Computed values

CuBiH4 (Cmmm) by DFT-PBE -> energy of formation 0.5 eV/atom
InBN₂ (#166) by DFT (LDA) (remark: doubtful: it includes the strain energy of another functional's geometry) -> energy of formation 0.4 eV/atom
KMnP2S7 (C2) by DFT (LDA) (remark: doubtful: it includes the strain energy of another functional's geometry) -> energy of formation -0.6 eV/atom
Ni₂AgSn (#225) by DFT-r2SCAN -> energy of formation 0.0 eV/atom
CrAu₄Ag (#36) by DFT-PBE -> energy of formation 0.1 eV/atom
cubic perovskite CaTiO₃ by SCAN -> energy of formation -3.5 eV/atom; vs measured: CaTiO3 (β): formation enthalpy = -1660.6 kJ/mol (298 K)
InLiMn2O4 (Pmm2) by DFT-PBEsol -> energy of formation -1.5 eV/atom
W3Mo4 (R-3m) by DFT-r2SCAN -> energy of formation 0.4 eV/atom
fluorite-type PtIn₂ by optB88-vdW -> energy of formation -0.5 eV/atom
LiLaW₂Se₈ (#82) by DFT-PBEsol -> energy of formation -0.5 eV/atom
CrB₂ (#194) by DFT-PBEsol -> energy of formation -0.5 eV/atom; vs measured: CrB2 (hexagonal, P6/mmm): formation enthalpy = -129.8 kJ/mol
Ge₃TiO₈ (#12) by DFT-r2SCAN -> energy of formation -2.2 eV/atom
YScO₃ (#221) by rSCAN (remark: doubtful: it includes the strain energy of another functional's geometry) -> energy of formation -3.4 eV/atom
ZnB12C2 (R-3m) by PET-OMAD-S (machine-learned potential) -> energy of formation 0.0 eV/atom
Lu2AlAs3 (P-6m2) by PET-MAD-S 1.6 (machine-learned potential) -> energy of formation -1.0 eV/atom
SnZnO₂ (#99) by PBE+D3(BJ) -> energy of formation -1.2 eV/atom
ZnGeN₂ (#187) by MACE-MPA-0 (machine-learned potential) (remark: doubtful: it includes the strain energy of another functional's geometry) -> energy of formation 0.7 eV/atom
CaZnPI (#160) by PET-MAD-S 1.6+D3(BJ) (machine-learned potential) (remark: doubtful: it relaxed to a cell whose proportions differ from the given one's by over 8%) -> energy of formation -1.2 eV/atom
Cs₂CdSnBr₅Cl (#38) by DFT-PBE (remark: doubtful: it includes the strain energy of another functional's geometry) -> energy of formation -1.4 eV/atom
Tl₂Ga₂SSe₃ (#156) by PBE+D3(BJ) -> energy of formation -0.3 eV/atom
SnSi13 (R3) by DFT (LDA) -> energy of formation 0.0 eV/atom
K₃PS₄ (#121) by PET-MAD-S 1.6+D3(BJ) (machine-learned potential) -> energy of formation -1.1 eV/atom
PrCu5Fe4Ge4 (I4/mcm) by DFT-PBE -> energy of formation -0.2 eV/atom
MnZnTe₂ (#115) by revPBE (remark: doubtful: it includes the strain energy of another functional's geometry) -> energy of formation -0.3 eV/atom